Computed values

RbNaNbCl6 [P-31c]
functional: r²SCAN+rVV10 shifted to the HSE06 gap
theoretical E_onset − Eg: 0.13 eV
energy at which direct absorption first reaches 10 per micrometre: 4.58 eV
α at 589 nm (direct transitions only): 0.00 per μm
photovoltaic efficiency limit of a 0.5 μm film from direct optical transitions: 7.7 %

SrRhZn [P4/nmm]
functional: r²SCAN
principal EFG component Vzz at the Sr site: 0.78 ×10²¹ V/m²
Sr quadrupolar asymmetry parameter ηQ: 0.00
absolute value of the nuclear quadrupole coupling constant of strontium: 5.77 MHz
highest Sr NQR frequency: 0.962 MHz
principal EFG component Vzz at the Rh site: 6.59 ×10²¹ V/m²
Rh quadrupolar asymmetry parameter ηQ: 0.00